Computed values

(010) monoclinic Ag<sub>3</sub>Pt surface (C2/m, #12), film 8.5 angstroms in thickness; DFT-LDA (remark: doubtful); density of states within about 0.2 eV of the Fermi energy: 0.300 states/eV per atom
orthorhombic Ti<sub>3</sub>TaSi<sub>4</sub> (Cmc2<sub>1</sub>, #36); r2SCAN meta-GGA; E<sub>form</sub>: -0.7 eV/atom
tetragonal Zn<sub>2</sub>AgPt<sub>3</sub> (P4/mmm, #123); AM05; density of states within about 0.4 eV of the Fermi energy: 0.305 states/eV per atom
hexagonal Zn<sub>3</sub>Pt<sub>2</sub>Ge<sub>2</sub> (P6<sub>3</sub>/mmc, #194), In atom occupying a Zn lattice site (9-fold site), substitution level 1/18; OFR2 (remark: doubtful: it includes the strain energy of another functional's geometry); ΔE<sub>sub</sub>: 0.8 eV
orthorhombic RhCo<sub>4</sub>Ru<sub>3</sub> (Pmm2, #25); r2SCAN meta-GGA; net magnetic moment μ: 1.0 Bohr magnetons per atom
(010) orthorhombic AgAu<sub>5</sub>Sc<sub>6</sub> surface (Cmmm, #65), film 21.5 angstroms in thickness; HSEsol; density of states within about 0.2 eV of the Fermi energy: 0.557 states/eV per atom
hexagonal Bi<sub>2</sub>GaZr<sub>3</sub>Hf<sub>3</sub> (P-62m, #189), neutral Bi vacancy, 27-atom cell, chemical potentials of the pure elements; DFT (PBEsol); E<sub>f</sub>: 3.9 eV
(10-10) hexagonal Al<sub>2</sub>GaC surface (P6<sub>3</sub>/mmc, #194), film 7.9 angstroms in thickness; r2SCAN meta-GGA (remark: doubtful); work function φ: 4.2 eV
orthorhombic SiP<sub>2</sub> (Pnma, #62), ultrathin sheet, 1L nanosheet; PBEsol+D3(BJ); ionization potential (IP): 5.7 eV
orthorhombic SnBaO<sub>3</sub> (Imma, #74), Ga atom occupying a Sn lattice site, substitution level 1/6; DFT (PBEsol); cell parameter a: 5.802 Å; b-axis length: 8.218 Å; lattice parameter c: 5.797 Å; ⟨d⟩ from the doped site to its 6 NNs: 2.018 Å; change in average atomic volume: -1.351 %
(001) orthorhombic AlCuNi surface (Cmcm, #63), film 3.8 angstroms in thickness; PET-OMat-S (machine-learned potential); specific surface energy: 1.8 J/m2
(100) tetragonal Zn<sub>2</sub>Ni<sub>5</sub>As surface (I4/mmm, #139), film 3.6 angstroms in thickness; DFT-LDA (remark: doubtful: it includes the strain energy of another functional's geometry); specific surface energy: 2.1 J/m2
(001) monoclinic Mo<sub>2</sub>V surface (C2/m, #12), film 4.4 angstroms in thickness; PET-MAD-S 1.6 (machine-learned potential); specific surface energy: 2.9 J/m2
(11-20) trigonal In<sub>2</sub>AgNi<sub>2</sub> surface (P3m1, #156), film 4.3 angstroms in thickness; HSE06 hybrid DFT (remark: doubtful); density of states within about 0.2 eV of the Fermi energy: 0.468 states/eV per atom
orthorhombic Zn<sub>2</sub>NF (Fddd, #70); HSE06 hybrid DFT; theoretical energy band gap: 1.6 eV [lab value: Zn2NF (phase not stated): band gap 2.8 eV]
trigonal SiSb<sub>4</sub>Te<sub>7</sub> (P-3m1, #164), P atom occupying a Si lattice site, substitution level 1/4; HSE06 hybrid DFT (remark: doubtful: it includes the strain energy of another functional's geometry); ΔE<sub>sub</sub>: 0.8 eV